DFT results

| compound | space group | system | theory | surface formation energy [J/m2] |
|---|---|---|---|---|
| Mg2V3O8 | C2/m | (100) surface, ending in Mg over 2 O | r2SCAN+U | 1.01 |
| CoGa4 | Im-3m | (310) surface, ending in half a plane of CoGa2 over 2 Ga | r2SCAN meta-GGA | 0.83 |